DFT results

crystal	space group	case	method	remark	ΔE_sub [eV]
iron distannide (FeSn2)	Fmmm, #69	Si_Sn center (site 2 of 2), 1 in 24	LDA	doubtful: it includes the strain energy of another functional's geometry	0.17
WCrFe	Imma, #74	Nb_W center, 1 in 12	LDA	doubtful: it includes the strain energy of another functional's geometry	-0.10
IrSn2	Fm-3m	Pd substituting for Sn, 1 in 16	GAM	-	0.66
YPtAuIn	F-43m	Li substituting for Au, 1 in 8	PBEsol	-	0.01
MoO2	Fm-3m	F substituting for O, 1 in 32	PBEsol	-	0.62
Ta2Se3Te	P-6m2, #187	As_Se center (site 3 of 3), 1 in 18	LDA	doubtful: it includes the strain energy of another functional's geometry	1.65
Ca3Au8Si3	P-1	Ag substituting for Au (site 4 of 4), 1 in 16	HSE06	doubtful: it includes the strain energy of another functional's geometry	0.23
Ga6AlP2As5	Cm, #8	Ge_Ga center (site 6 of 6), 1 in 12	PET-OMAD-S (machine-learned potential)	-	0.73
TaW3S8	Imm2, #44	Cl_S center (site 4 of 4), 1 in 16	HSE06+D3(BJ)	doubtful: it includes the strain energy of another functional's geometry	-0.18
LiNbO3-type zinc metatitanate	-	Mo_Ti center, 1 in 8	r2SCAN-L	doubtful: it includes the strain energy of another functional's geometry	4.28
Ga5AlAsSb5	P3m1, #156	Ge_Ga center (site 2 of 5), 1 in 15	GAM	-	0.74
Ba2LuWO6	Fm-3m, #225	Sr_Lu center, 1 in 4	r2SCAN	-	1.88
SnSi6C2Ge5	R3m, #160	Pb_Si center (site 5 of 6), 1 in 18	mBEEF	doubtful: it includes the strain energy of another functional's geometry	1.51
TiCu2Al	Fm-3m, #225	Mn_Al center, 1 in 8	SevenNet-0 (machine-learned potential)	-	0.79
dihafnium sulfide (Hf2S)	P6_3/mmc, #194	Au_Hf center, 1 in 16	vdW-DF-C09	doubtful: it includes the strain energy of another functional's geometry	1.14
TaRuB	Pmma, #51	Nb_Ta center (11-fold site), 1 in 12	PET-OMat-S (machine-learned potential)	-	0.21
Ag2CuPTe4	I-4	Cd substituting for Ag (site 2 of 2), 1 in 8	PET-OMat-S (machine-learned potential)	-	-0.34
SrHfO3	Cmcm	Cd substituting for Sr (8-fold site), 1 in 8	MACE-MPA-0+D3(BJ) (machine-learned potential)	doubtful: the cell's symmetry or starting geometry may have kept it from a lower structure	5.11
AlSiP	P3m1, #156	Hg_Al center (next to 3 P and 1 Si), 1 in 18	LDA	doubtful: it includes the strain energy of another functional's geometry	2.06
Nb4InC2P	P-6m2, #187	As_P center, 1 in 4	SOGGA	-	0.78
Ni6Sb	P4/mmm, #123	Co_Ni center (site 2 of 3), 1 in 24	optB86b-vdW	doubtful: it includes the strain energy of another functional's geometry	-0.02
SnGa2O4	Ama2, #40	Cl_O center (site 1 of 3), 1 in 24	MACE-MPA-0 (machine-learned potential)	-	1.99
Zr3Pd4Ge2Si2	C2/m, #12	Sb_Si center, 1 in 6	r2SCAN+SOC	doubtful: it includes the strain energy of another functional's geometry	1.11
magnesium metavanadate (MgV2O6)	C2/m, #12	Br_O center (2-fold site), 1 in 36	HSE06	doubtful: it includes the strain energy of another functional's geometry	2.06
ZrNbRu2	P4/mmm	Hf substituting for Zr, 1 in 8	PET-OMat-S (machine-learned potential)	-	-0.27
La2W2O9	P-1, #2	Lu_W center (6-fold site), 1 in 4	LDA	doubtful: it includes the strain energy of another functional's geometry	4.73
Ga7AlTe4Se4	P3m1, #156	Ge_Ga center (site 5 of 7), 1 in 21	r2SCAN+rVV10	-	1.44
In5P2As3	C2	N substituting for P, 1 in 6	HSE06	doubtful: it includes the strain energy of another functional's geometry	1.55
Al6C3N2	R-3m, #166	H_N center, 1 in 8	r2SCAN	-	4.49
Ti3WGe4Si4	P2, #3	Hf_Ti center (next to 6 Ge, 4 Si, 2 Ti and 2 W), 1 in 6	PET-OMat-S (machine-learned potential)	-	0.24
MgCd3Se4	P-43m	Bi substituting for Se, 1 in 16	vdW-DF-C09	doubtful: it includes the strain energy of another functional's geometry	3.06
Hf4S3Se4Te	P3m1, #156	Lu_Hf center (site 2 of 4), 1 in 12	HSE06+D3(BJ)	-	0.18